NiZrTeO₆ [P3̄1c, trigonal] by r2SCAN+U -> F_vib(50 K) 70 meV atom⁻¹, F_vib(100 K) 69 meV atom⁻¹, F_vib(200 K) 60 meV atom⁻¹, F_vib(298 K) 45 meV atom⁻¹, F_vib(600 K) -38 meV atom⁻¹, F_vib(1000 K) -202 meV atom⁻¹